Relaxed structures from a DFT study of an O vacancy near the interface of amorphous HfO2 on monolayer MoS2

They can include metastable forms and reference structures, such as a clean host or a free molecule. Learned potentials proposed many of the starting structures, and made any amorphous part.

A reaction's end (H10Hf46Mo16O95S32), relaxed in r2SCAN+rVV10:
199
Lattice="12.6898 0 0 0 10.9897 0 0 0 19.6023" pbc="T T T"
S 12.566 9.697 1.375
S 7.703 1.438 1.483
S 1.365 1.452 1.525
S 4.527 1.468 1.529
S 10.902 1.458 1.525
S 9.33 4.149 1.491
S 2.968 4.202 1.544
S 6.121 4.179 1.52
S 12.488 4.186 1.516
S 1.378 6.937 1.499
S 7.699 6.93 1.493
S 4.514 6.968 1.543
S 10.867 6.952 1.501
S 2.985 9.714 1.504
S 6.123 9.723 1.52
S 9.306 9.695 1.487
Mo 12.46 0.434 3.037
Mo 9.287 0.53 3.044
Mo 9.257 5.957 3.043
Mo 12.478 6.03 3.047
Mo 1.38 8.785 3.034
Mo 7.677 8.762 3.038
Mo 11.019 8.87 2.998
Mo 2.954 0.538 3.077
Mo 6.121 0.533 3.075
Mo 1.387 3.302 3.094
Mo 4.543 3.285 3.095
Mo 7.74 3.276 3.054
Mo 10.895 3.289 3.09
Mo 2.95 6.026 3.086
Mo 6.12 6.024 3.063
Mo 4.563 8.802 3.083
S 10.858 6.992 4.538
S 9.321 9.639 4.539
S 1.316 1.417 4.584
S 4.538 1.449 4.641
S 7.718 1.447 4.619
S 10.858 1.423 4.631
S 6.152 4.198 4.621
S 9.302 4.18 4.648
S 12.478 4.227 4.628
S 7.715 6.944 4.592
S 1.364 6.957 4.608
S 4.548 6.952 4.633
S 2.955 9.692 4.623
S 6.151 9.7 4.644
S 12.544 9.654 4.646
S 2.977 4.21 4.668
H 8.89 10.156 6.63
H 11.528 7.414 6.658
H 8.934 3.366 7.015
O 2.371 1.953 7.149
O 11.965 2.604 7.344
H 6.284 5.52 7.271
O 12.216 7.521 7.342
O 11.852 10.7 7.306
Hf 10.635 1.211 7.412
O 9.067 10.781 7.351
O 6.62 6.375 7.573
O 1.601 4.757 7.68
O 8.912 2.855 7.849
O 5.338 3.896 7.781
O 3.633 6.625 7.809
O 4.279 9.858 7.868
O 1.868 9.816 8.017
Hf 0.987 2.821 8.237
O 11.113 5.013 8.238
Hf 3.069 0.572 8.348
O 5.13 1.159 8.334
Hf 3.63 4.716 8.303
Hf 12.617 9.308 8.379
Hf 0.144 5.882 8.525
O 7.507 9.024 8.506
Hf 6.603 2.635 8.637
Hf 3.213 8.297 8.668
Hf 5.941 10.27 8.886
O 1.285 7.516 9.108
Hf 7.195 7.079 9.242
O 7.45 0.74 9.286
O 1.004 1.146 9.324
O 9.132 6.496 9.299
O 10.364 0.795 9.377
O 2.932 3.093 9.434
Hf 9.678 4.453 9.428
O 10.67 8.89 9.414
Hf 9.069 10.106 9.377
O 7.583 4.442 9.485
O 5.284 8.126 9.619
O 0.685 4.193 10.053
O 3.762 5.324 10.333
O 3.128 0.162 10.367
O 12.122 6.516 10.4
O 0.394 9.665 10.359
O 6.005 2.719 10.549
O 11.092 3.244 10.544
O 3.021 8.256 10.775
O 5.753 10.64 10.836
Hf 10.158 7.393 10.897
O 8.39 8.541 10.854
O 8.56 2.68 11.027
O 6.468 6.134 11.09
Hf 1.099 0.439 11.176
Hf 2.427 3.918 11.204
Hf 0.81 7.887 11.198
Hf 10.309 1.577 11.273
O 10.115 5.363 11.29
Hf 4.59 6.976 11.261
O 8.828 10.958 11.308
H 4.313 2.696 11.422
Hf 7.074 1.111 11.459
Hf 7.189 4.184 11.502
Hf 12.047 4.727 11.702
Hf 4 10.171 11.906
O 1.355 5.524 11.991
O 1.633 2.232 12.115
H 3.935 2.522 12.059
O 11.596 8.238 12.109
O 11.97 0.711 12.153
O 5.233 8.574 12.488
O 2.037 10.213 12.508
Hf 8.193 9.291 12.77
O 6.739 2.598 13.025
O 9.223 7.389 12.997
O 1.488 7.867 13.047
O 4.504 0.565 13.147
O 8.363 4.649 13.109
O 3.757 6.499 13.08
O 7.149 10.956 13.223
O 9.763 1.698 13.271
O 12.258 3.57 13.359
O 2.92 3.99 13.549
O 9.898 9.817 13.504
O 12.074 6.128 13.615
Hf 1.821 6.065 13.978
Hf 11.135 0.346 14.113
O 5.995 5.796 14.052
Hf 10.995 7.931 14.061
Hf 1.323 2.586 14.158
Hf 5.005 7.676 14.325
Hf 8.524 2.975 14.363
Hf 8.045 6.254 14.43
O 7.129 8.256 14.394
Hf 1.575 9.426 14.401
Hf 5.876 0.827 14.549
O 12.224 9.576 14.505
O 1.7 0.522 14.671
Hf 4.654 4.415 14.674
O 3.549 9.033 14.815
O 4.778 2.43 15.247
Hf 11.553 4.762 15.172
O 9.968 6.137 15.162
O 12.424 1.757 15.312
O 0.961 4.536 15.261
O 1.339 7.489 15.378
O 10.163 3.26 15.488
O 7.725 4.497 15.536
O 3.438 5.817 15.492
O 7.491 1.749 15.591
O 5.664 10.249 15.721
O 10.163 0.52 15.787
O 9.917 8.668 15.854
O 2.257 2.576 16.096
O 5.219 7.72 16.337
O 11.982 6.509 16.415
O 7.837 6.886 16.48
O 5.254 4.503 16.641
O 1.628 9.638 16.621
Hf 1.256 0.686 16.71
Hf 7.061 8.826 16.66
Hf 3.882 9.461 16.852
Hf 11.213 2.057 17.039
O 11.845 4.058 17.129
Hf 10.17 7.09 17.128
O 8.061 10.487 17.097
Hf 4.188 2.365 17.205
O 3.308 0.475 17.32
Hf 1.216 3.957 17.287
Hf 0.805 7.7 17.259
Hf 10.237 10.162 17.346
O 12.061 0.09 17.35
Hf 7.227 5.039 17.401
Hf 3.788 5.974 17.517
Hf 7.722 1.484 17.592
O 1.617 5.894 17.828
O 3.036 7.884 17.796
O 11.584 8.453 17.898
O 5.778 1.537 17.973
O 0.528 2.179 17.982
O 7.856 3.379 18.123
O 3.22 3.965 18.058
O 9.746 1.197 18.174
O 9.166 5.626 18.22
O 8.91 8.488 18.223
O 5.624 9.285 18.154
O 5.672 6.034 18.518
H 9.529 4.949 18.809
H 5.812 9.948 18.836
H 8.815 8.41 19.183
H 5.801 6.586 19.303

A reaction's end (H10Hf46Mo16O95S32), relaxed in r2SCAN+rVV10:
199
Lattice="12.6898 0 0 0 10.9897 0 0 0 19.6023" pbc="T T T"
S 1.302 1.343 1.524
S 4.454 1.349 1.531
S 7.626 1.348 1.499
S 10.824 1.355 1.529
S 2.876 4.087 1.549
S 6.038 4.093 1.51
S 9.24 4.082 1.509
S 12.416 4.083 1.513
S 1.311 6.838 1.51
S 7.63 6.844 1.495
S 10.825 6.83 1.478
S 4.444 6.856 1.548
S 2.897 9.601 1.521
S 6.042 9.597 1.544
S 9.231 9.615 1.52
S 12.425 9.595 1.483
Mo 9.226 5.929 3.041
Mo 10.836 8.666 3.029
Mo 2.876 0.432 3.095
Mo 6.049 0.437 3.084
Mo 9.217 0.445 3.065
Mo 12.403 0.417 3.069
Mo 1.294 3.168 3.097
Mo 4.47 3.177 3.091
Mo 7.638 3.183 3.054
Mo 10.823 3.188 3.082
Mo 2.88 5.923 3.094
Mo 6.054 5.928 3.066
Mo 12.408 5.925 3.057
Mo 1.306 8.67 3.06
Mo 4.468 8.68 3.099
Mo 7.635 8.67 3.062
S 1.267 1.324 4.632
S 10.795 1.341 4.627
S 7.634 1.363 4.629
S 6.069 4.103 4.624
S 9.221 4.111 4.617
S 12.4 4.116 4.634
S 1.294 6.843 4.633
S 4.479 6.837 4.644
S 7.65 6.843 4.61
S 10.805 6.841 4.588
S 2.872 9.583 4.648
S 6.068 9.59 4.65
S 9.242 9.565 4.574
S 12.408 9.562 4.597
S 4.466 1.346 4.652
S 2.891 4.091 4.659
H 8.966 10.109 6.685
H 11.254 7.42 6.989
O 2.377 1.92 7.097
H 9.005 3.398 7.115
O 12.019 2.574 7.251
O 11.885 10.648 7.269
O 9.122 10.795 7.344
H 6.3 5.471 7.392
O 12.134 7.507 7.375
Hf 10.708 1.178 7.517
O 6.687 6.354 7.53
O 1.599 4.761 7.589
O 3.63 6.645 7.675
O 5.341 3.908 7.755
O 4.298 9.84 7.824
O 8.934 2.824 7.898
O 1.892 9.797 7.984
Hf 1.017 2.829 8.228
Hf 3.094 0.559 8.322
O 5.162 1.136 8.266
Hf 3.624 4.744 8.276
O 11.057 4.973 8.295
Hf 12.651 9.281 8.42
Hf 0.124 5.821 8.548
O 7.55 9.004 8.481
Hf 6.608 2.629 8.645
Hf 3.24 8.267 8.643
Hf 5.968 10.246 8.854
O 1.297 7.498 9.059
O 7.489 0.709 9.248
Hf 7.21 7.053 9.248
O 0.979 1.137 9.287
O 10.444 0.746 9.426
O 2.926 3.11 9.373
O 9.143 6.477 9.371
O 10.693 8.88 9.416
Hf 9.086 10.086 9.406
O 7.518 4.472 9.505
Hf 9.631 4.43 9.552
O 5.295 8.106 9.575
O 0.652 4.245 9.937
O 3.766 5.413 10.225
O 3.119 0.175 10.323
O 12.141 6.539 10.399
O 0.441 9.652 10.37
O 6.017 2.635 10.516
O 11.134 3.221 10.555
O 3.044 8.257 10.757
O 5.762 10.628 10.784
Hf 10.2 7.383 10.933
O 8.428 8.562 10.85
O 8.581 2.716 11
O 6.504 6.22 11.088
Hf 1.107 0.475 11.164
Hf 2.612 3.887 11.239
Hf 0.876 7.855 11.198
Hf 10.312 1.597 11.308
Hf 4.612 6.968 11.283
O 8.864 10.97 11.31
Hf 7.095 1.1 11.422
O 10.207 5.358 11.359
Hf 6.994 4.195 11.546
Hf 12.146 4.705 11.645
H 4.094 2.982 11.779
O 1.411 5.578 11.946
Hf 4.012 10.204 11.866
O 1.567 2.301 12.074
O 11.652 8.246 12.126
O 11.986 0.714 12.167
O 5.22 8.606 12.472
O 2.061 10.28 12.503
H 5.36 4.488 12.596
Hf 8.256 9.33 12.767
O 6.886 2.466 13.025
O 9.277 7.425 12.996
O 1.577 7.923 13.041
O 4.517 0.572 13.118
O 8.248 4.718 13.074
O 3.839 6.487 13.128
O 7.132 10.915 13.176
O 9.819 1.741 13.294
O 12.28 3.643 13.383
O 9.954 9.864 13.516
O 2.787 4.091 13.587
O 12.19 6.208 13.69
Hf 1.798 6.098 13.974
Hf 11.186 0.389 14.132
Hf 1.334 2.647 14.138
Hf 11.055 7.977 14.067
Hf 8.557 3.045 14.312
O 6.049 6.016 14.33
Hf 5.049 7.785 14.338
Hf 8.073 6.33 14.43
O 7.198 8.369 14.403
Hf 1.614 9.49 14.392
Hf 5.903 0.92 14.455
Hf 4.647 4.52 14.454
O 12.262 9.622 14.536
O 1.723 0.582 14.668
O 3.565 9.114 14.846
O 4.804 2.549 15.122
Hf 11.58 4.823 15.195
O 10.015 6.22 15.16
O 12.458 1.803 15.334
O 0.956 4.593 15.314
O 1.352 7.562 15.381
O 10.204 3.305 15.483
O 7.848 4.564 15.542
O 3.437 5.876 15.473
O 7.535 1.827 15.555
O 5.722 10.344 15.679
O 10.192 0.572 15.807
O 9.948 8.751 15.881
O 2.291 2.64 16.095
O 5.256 7.851 16.378
O 12.003 6.561 16.467
O 7.87 6.981 16.498
O 5.292 4.54 16.598
Hf 7.091 8.942 16.604
O 1.653 9.713 16.644
Hf 1.302 0.757 16.709
Hf 3.908 9.55 16.849
Hf 11.246 2.123 17.037
Hf 4.252 2.501 17.091
Hf 10.187 7.154 17.129
O 11.861 4.112 17.17
O 8.092 10.574 17.178
O 3.356 0.57 17.291
Hf 1.25 4.019 17.29
Hf 7.21 5.111 17.34
Hf 0.839 7.765 17.25
O 12.089 0.164 17.401
Hf 3.813 6.033 17.446
Hf 10.275 10.225 17.351
Hf 7.757 1.597 17.524
O 3.074 7.956 17.809
O 5.808 1.6 17.924
O 1.652 5.958 17.851
O 11.619 8.518 17.937
O 0.58 2.246 18.01
O 3.269 4.034 18.053
O 9.762 1.329 18.194
O 7.81 3.479 18.176
O 9.188 5.684 18.227
O 5.66 9.495 18.152
O 8.965 8.551 18.255
O 5.68 6.143 18.515
H 5.845 10.375 18.516
H 9.565 4.895 18.635
H 5.843 6.961 19
H 8.846 8.43 19.202

A reaction's end (H10Hf46Mo16O95S32), relaxed in r2SCAN+rVV10:
199
Lattice="12.6898 0 0 0 10.9897 0 0 0 19.6023" pbc="T T T"
S 12.55 9.697 1.389
S 1.35 1.447 1.537
S 7.688 1.431 1.493
S 4.513 1.462 1.539
S 10.886 1.451 1.539
S 9.313 4.143 1.503
S 6.104 4.173 1.53
S 12.47 4.18 1.529
S 1.359 6.933 1.512
S 7.681 6.923 1.504
S 10.849 6.947 1.514
S 2.968 9.709 1.515
S 6.105 9.716 1.529
S 9.288 9.685 1.503
S 2.949 4.195 1.557
S 4.494 6.96 1.552
Mo 1.363 8.781 3.046
Mo 11.006 8.866 3.011
Mo 12.45 0.434 3.052
Mo 2.939 0.533 3.088
Mo 6.106 0.526 3.085
Mo 9.269 0.523 3.056
Mo 1.369 3.295 3.107
Mo 4.526 3.279 3.106
Mo 7.723 3.269 3.065
Mo 10.878 3.283 3.102
Mo 9.237 5.95 3.055
Mo 2.932 6.021 3.097
Mo 6.101 6.017 3.073
Mo 12.459 6.024 3.059
Mo 4.546 8.797 3.092
Mo 7.654 8.753 3.05
S 10.839 6.987 4.549
S 9.303 9.629 4.548
S 1.305 1.413 4.601
S 7.702 1.44 4.631
S 10.842 1.416 4.642
S 6.134 4.192 4.632
S 12.46 4.221 4.642
S 4.53 6.947 4.643
S 7.695 6.935 4.604
S 1.347 6.951 4.62
S 2.939 9.687 4.633
S 4.523 1.444 4.652
S 2.96 4.205 4.679
S 9.284 4.174 4.66
S 6.133 9.694 4.656
S 12.53 9.651 4.658
H 8.903 10.138 6.632
H 11.508 7.423 6.652
H 8.919 3.355 7.037
O 2.392 1.963 7.171
H 6.282 5.497 7.275
O 12.194 7.517 7.34
O 11.855 10.686 7.319
Hf 10.638 1.197 7.42
O 11.98 2.582 7.35
O 9.075 10.762 7.355
O 6.622 6.352 7.575
O 1.593 4.742 7.712
O 5.328 3.871 7.803
O 3.633 6.601 7.803
O 8.906 2.846 7.872
O 4.281 9.824 7.851
O 1.867 9.792 8.006
O 11.097 4.978 8.245
Hf 3.071 0.537 8.334
O 5.129 1.128 8.328
Hf 0.991 2.802 8.255
Hf 3.627 4.7 8.325
Hf 12.619 9.296 8.398
Hf 0.116 5.878 8.503
O 7.517 8.989 8.508
Hf 6.578 2.6 8.666
Hf 3.211 8.272 8.663
Hf 5.948 10.232 8.868
O 1.278 7.496 9.097
O 7.45 0.711 9.28
O 1.013 1.117 9.321
O 9.132 6.473 9.312
Hf 7.189 7.043 9.252
O 10.367 0.779 9.382
Hf 9.66 4.429 9.443
O 10.674 8.88 9.426
Hf 9.068 10.09 9.381
O 2.941 3.088 9.485
O 7.553 4.447 9.498
O 5.284 8.098 9.613
O 0.676 4.162 10.085
O 3.139 0.126 10.342
O 3.748 5.333 10.348
O 12.106 6.497 10.375
O 0.416 9.639 10.376
O 5.973 2.672 10.58
O 11.087 3.241 10.55
O 3.013 8.237 10.766
O 5.775 10.587 10.816
Hf 10.159 7.381 10.902
O 8.396 8.529 10.86
O 8.559 2.675 10.994
O 6.455 6.127 11.116
Hf 1.115 0.424 11.179
Hf 2.39 3.934 11.21
Hf 0.825 7.84 11.198
Hf 10.308 1.569 11.272
O 10.107 5.352 11.315
Hf 4.58 6.989 11.273
O 8.832 10.95 11.313
Hf 7.06 1.072 11.464
Hf 7.174 4.16 11.497
Hf 12.035 4.728 11.704
Hf 4.023 10.217 11.913
O 1.344 5.587 11.961
O 11.991 0.724 12.146
O 1.72 2.204 12.113
O 11.616 8.201 12.112
H 4.928 4.316 12.324
H 5.143 3.592 12.455
O 5.203 8.59 12.494
O 2.075 10.239 12.527
Hf 8.225 9.288 12.775
O 6.846 2.509 13.042
O 9.244 7.389 13.01
O 1.522 7.886 13.048
O 4.586 0.675 13.053
O 8.32 4.659 13.113
O 3.798 6.46 13.123
O 7.148 10.91 13.231
O 9.79 1.714 13.269
O 12.309 3.573 13.341
O 2.855 4.022 13.54
O 9.933 9.823 13.496
O 12.115 6.134 13.652
Hf 1.789 6.075 13.984
Hf 11.158 0.365 14.116
Hf 11.014 7.944 14.069
Hf 1.35 2.585 14.154
O 6.006 5.844 14.165
Hf 5.032 7.714 14.337
Hf 8.542 2.988 14.368
Hf 8.059 6.267 14.447
O 7.147 8.272 14.396
Hf 1.59 9.439 14.408
Hf 5.906 0.869 14.534
O 12.242 9.594 14.499
O 1.732 0.532 14.681
Hf 4.607 4.486 14.683
O 3.558 9.053 14.829
O 4.79 2.48 15.212
Hf 11.567 4.776 15.208
O 9.99 6.156 15.173
O 12.446 1.758 15.315
O 0.957 4.546 15.288
O 1.317 7.508 15.385
O 10.197 3.263 15.485
O 3.386 5.829 15.537
O 7.509 1.767 15.601
O 7.778 4.511 15.56
O 5.674 10.276 15.7
O 10.177 0.529 15.785
O 9.941 8.684 15.857
O 2.276 2.598 16.096
O 5.228 7.756 16.352
O 11.99 6.5 16.466
O 7.851 6.912 16.494
O 5.256 4.527 16.644
O 1.639 9.652 16.632
Hf 1.275 0.699 16.716
Hf 7.068 8.854 16.661
Hf 3.89 9.482 16.86
Hf 11.232 2.064 17.044
Hf 10.177 7.109 17.143
O 8.072 10.509 17.103
Hf 4.205 2.395 17.183
O 11.853 4.058 17.157
O 3.325 0.499 17.314
Hf 1.229 3.971 17.301
Hf 0.814 7.713 17.277
Hf 10.251 10.178 17.346
O 12.075 0.103 17.357
Hf 7.235 5.058 17.408
Hf 3.788 5.988 17.548
Hf 7.732 1.506 17.602
O 3.042 7.902 17.807
O 1.625 5.906 17.863
O 11.597 8.474 17.907
O 5.784 1.551 17.96
O 0.552 2.187 17.988
O 7.847 3.399 18.146
O 3.233 3.972 18.073
O 9.758 1.218 18.174
O 9.175 5.638 18.228
O 8.927 8.513 18.232
O 5.634 9.334 18.155
O 5.684 6.056 18.529
H 9.539 4.959 18.815
H 5.82 10.024 18.808
H 8.838 8.465 19.195
H 5.824 6.603 19.315

A reaction's end (H10Hf46Mo16O95S32), relaxed in r2SCAN+rVV10:
199
Lattice="12.6898 0 0 0 10.9897 0 0 0 19.6023" pbc="T T T"
S 1.288 1.345 1.526
S 4.44 1.352 1.531
S 7.614 1.351 1.501
S 10.81 1.358 1.533
S 2.862 4.089 1.55
S 6.026 4.095 1.511
S 9.227 4.084 1.512
S 12.402 4.085 1.516
S 1.296 6.841 1.511
S 7.617 6.847 1.497
S 10.811 6.833 1.481
S 4.431 6.858 1.547
S 2.883 9.604 1.522
S 6.029 9.6 1.544
S 9.217 9.619 1.522
S 12.41 9.598 1.486
Mo 9.212 5.932 3.044
Mo 10.822 8.669 3.032
Mo 2.862 0.434 3.096
Mo 6.036 0.44 3.085
Mo 9.203 0.448 3.068
Mo 12.39 0.419 3.072
Mo 1.28 3.171 3.099
Mo 4.456 3.179 3.091
Mo 7.625 3.186 3.056
Mo 10.81 3.191 3.085
Mo 2.867 5.925 3.093
Mo 6.041 5.931 3.066
Mo 12.395 5.928 3.059
Mo 1.292 8.672 3.061
Mo 4.454 8.682 3.098
Mo 7.621 8.672 3.063
S 1.255 1.327 4.635
S 10.783 1.343 4.631
S 7.62 1.365 4.631
S 6.055 4.106 4.624
S 9.207 4.113 4.62
S 12.388 4.119 4.637
S 1.281 6.846 4.633
S 4.466 6.84 4.643
S 7.635 6.846 4.611
S 10.792 6.844 4.591
S 2.86 9.585 4.648
S 6.053 9.593 4.65
S 9.228 9.568 4.576
S 12.395 9.564 4.599
S 4.453 1.349 4.653
S 2.878 4.094 4.659
H 8.97 10.106 6.686
H 11.256 7.416 6.992
O 2.38 1.915 7.099
H 9.008 3.395 7.118
O 12.024 2.569 7.252
O 11.889 10.644 7.272
O 9.126 10.791 7.347
H 6.303 5.468 7.395
O 12.138 7.503 7.378
Hf 10.712 1.174 7.52
O 6.69 6.35 7.532
O 1.603 4.757 7.591
O 3.635 6.641 7.678
O 5.345 3.904 7.759
O 4.302 9.835 7.827
O 8.938 2.819 7.9
O 1.896 9.793 7.987
Hf 1.022 2.824 8.23
Hf 3.099 0.554 8.324
O 5.166 1.131 8.268
Hf 3.628 4.74 8.279
O 11.06 4.968 8.299
Hf 12.655 9.276 8.423
O 7.554 8.999 8.485
Hf 6.613 2.624 8.646
Hf 0.128 5.817 8.551
Hf 3.244 8.262 8.646
Hf 5.972 10.241 8.856
O 1.301 7.494 9.062
O 7.493 0.704 9.25
O 0.983 1.133 9.29
Hf 7.214 7.048 9.251
O 10.448 0.742 9.428
O 2.93 3.106 9.376
O 9.147 6.472 9.374
O 10.697 8.876 9.419
Hf 9.091 10.081 9.408
O 7.521 4.469 9.507
Hf 9.634 4.426 9.556
O 5.3 8.102 9.578
O 0.656 4.242 9.94
O 3.769 5.409 10.228
O 3.123 0.171 10.325
O 12.145 6.535 10.402
O 0.446 9.648 10.373
O 6.022 2.629 10.517
O 11.138 3.217 10.557
O 3.049 8.253 10.76
O 5.766 10.624 10.787
Hf 10.204 7.379 10.936
O 8.433 8.557 10.854
O 8.586 2.712 11.003
O 6.507 6.216 11.091
Hf 1.111 0.47 11.166
Hf 2.615 3.883 11.242
Hf 0.88 7.851 11.201
Hf 10.316 1.593 11.31
Hf 4.616 6.964 11.286
O 8.869 10.965 11.313
Hf 7.1 1.095 11.424
O 10.211 5.354 11.362
Hf 6.998 4.19 11.549
Hf 12.15 4.701 11.648
H 4.104 2.986 11.779
O 1.415 5.575 11.949
Hf 4.017 10.201 11.868
O 1.575 2.295 12.077
O 11.657 8.242 12.128
O 11.991 0.711 12.17
O 5.225 8.603 12.476
O 2.066 10.277 12.505
H 5.368 4.485 12.603
Hf 8.261 9.326 12.769
O 6.892 2.461 13.027
O 9.282 7.421 13
O 1.582 7.919 13.044
O 4.522 0.57 13.119
O 8.251 4.714 13.076
O 3.845 6.483 13.132
O 7.137 10.911 13.178
O 9.823 1.737 13.296
O 12.286 3.639 13.386
O 9.959 9.86 13.518
O 2.792 4.087 13.59
O 12.194 6.204 13.693
Hf 1.803 6.095 13.977
Hf 11.191 0.386 14.134
Hf 1.34 2.643 14.141
Hf 11.059 7.973 14.07
Hf 8.562 3.041 14.315
O 6.053 6.013 14.337
Hf 5.054 7.782 14.342
Hf 8.078 6.327 14.433
O 7.204 8.366 14.407
Hf 1.618 9.486 14.394
Hf 5.908 0.917 14.457
Hf 4.652 4.517 14.458
O 12.267 9.619 14.538
O 1.729 0.578 14.671
O 3.569 9.11 14.849
O 4.809 2.545 15.126
Hf 11.585 4.819 15.198
O 10.02 6.216 15.164
O 12.464 1.799 15.337
O 0.961 4.589 15.317
O 1.355 7.558 15.384
O 10.208 3.301 15.485
O 7.853 4.56 15.545
O 3.441 5.872 15.477
O 7.54 1.823 15.558
O 5.727 10.339 15.679
O 10.197 0.568 15.81
O 9.956 8.746 15.884
O 2.296 2.636 16.098
O 5.26 7.848 16.383
O 12.008 6.554 16.473
O 7.875 6.978 16.502
O 5.297 4.536 16.602
Hf 7.094 8.938 16.607
O 1.658 9.709 16.647
Hf 1.307 0.753 16.712
Hf 3.912 9.546 16.852
Hf 11.252 2.119 17.039
Hf 4.257 2.496 17.094
Hf 10.192 7.15 17.133
O 11.866 4.107 17.174
O 8.097 10.57 17.179
O 3.361 0.566 17.295
Hf 1.256 4.015 17.293
Hf 7.215 5.108 17.343
Hf 0.844 7.76 17.254
O 12.094 0.16 17.404
Hf 10.281 10.22 17.353
Hf 7.762 1.593 17.526
Hf 3.818 6.028 17.45
O 3.078 7.952 17.813
O 5.813 1.593 17.927
O 1.657 5.953 17.855
O 11.626 8.513 17.94
O 0.585 2.241 18.013
O 3.274 4.029 18.057
O 9.767 1.324 18.196
O 7.813 3.474 18.178
O 9.192 5.679 18.23
O 5.664 9.498 18.153
O 8.973 8.549 18.259
O 5.684 6.138 18.518
H 5.846 10.381 18.511
H 9.57 4.891 18.638
H 5.848 6.953 19.009
H 8.858 8.428 19.207
